P(CH3)2 adsorbed on the Cu(111) surface
functional: r²SCAN+rVV10//rev-vdW-DF2
remark: the same calculation in rev-vdW-DF2 missed its lab check
formation energy E_f with respect to gaseous CH4, PH3 and H2: -0.29 eV

Bi3SbTe6 (space group No. 166), aluminum interstitial defect (Al_{i}), atomically ordered alloy, each species in equilibrium with its pure elemental phase
functional: r²SCAN+rVV10 with HSE06 band edges
remark: a lower state may be missing; not checked against measurements
formation energy for EF in the middle of the band gap: 0.04 eV
preferred defect charge q with the electron chemical potential at mid-gap: 3 e

bare monoclinic HfO2(-111), ordered monolayer of the sulfonic acid C18H38O3S (R-SO3H → RSO3* + H*, R = octadecyl, H* on a surface anion), 4.58 molecules per nm², 2 per cell
functional: rev-vdW-DF2
remark: this kind of calculation missed its lab check; such changes were mostly too negative
work function change upon coating (vacuum level shift, no band bending): -0.70 eV

Ni(CH2CHCH2)2 adsorption on Ni-terminated δ-Ni2Si(100), axes ordered b < a < c
functional: rev-vdW-DF2
remark: this method missed its lab check
E_ads (negative if bound): -2.87 eV
formation energy referenced to solid Ni and gas-phase CH4 and H2: 4.45 eV

InGaZnO4 in the amorphous state, O atom (bonded to 2 In and 1 Zn; 3.77 Å from the defect) at interstitial H (charge +1; as a hydroxyl; nearest metals Zn at 2.2 Å, In at 2.5 Å, In at 2.6 Å, Ga at 2.6 Å and In at 2.7 Å)
functional: r²SCAN
remark: not checked against measurements; a learned potential made the glass; without the cell's charged background, about 0.2 eV higher per unit of positive charge; with the core hole its sign may differ
O 1s XPS binding energy shift (initial-state approximation) referenced to the mean of all O sites in the defect-free film: -0.41 eV
initial-state ΔBE(O 1s) vs. the same atom without the defect: 0.10 eV

TiAlN2 (space group No. 141), interstitial platinum (Pt_{i}) diffusion, chemically ordered alloy
functional: PBEsol on r²SCAN geometries
remark: not checked against measurements
activation energy for migration in the [100] direction: 2.00 eV
migration barrier in all three dimensions: 2.26 eV
solution energy at the highest saddle point, relative to bulk Pt: 11.41 eV

the reaction Mo(HCl)NCl3* → MoNCl3* + HCl* on Mo/N-terminated β-Mo2N(001)
functional: harmonic transition-state theory on r²SCAN+rVV10//rev-vdW-DF2
remark: the same calculation in rev-vdW-DF2 missed its lab check on barriers; only an estimate, as no saddle converged
200 °C forward rate constant, log10(k/s⁻¹): 9.8
300 °C forward rate constant, log10(k/s⁻¹): 10.3
400 °C forward rate constant, log10(k/s⁻¹): 10.7
log10(k_rev/s⁻¹) at 300 °C, per site at unit coverages: 6.4

aqueous conversion of [Zn(C6H5O3)(H2O)4]⁺ (octahedral, singlet, ligand bound by 1 carbonyl O and 1 phenolic O) to [Zn(C6H5O3)(H2O)2]⁺ (tetrahedral, singlet, ligand bound by 1 carbonyl O and 1 phenolic O), balanced by liquid water; ligand, in any protonation state: maltolate
functional: LC-ωPBE-D3(BJ)/SMD//B3LYP-D4 with no outer waters
remark: not checked against measurements
standard free energy change ΔG° at 25 °C: 8.3 kJ mol⁻¹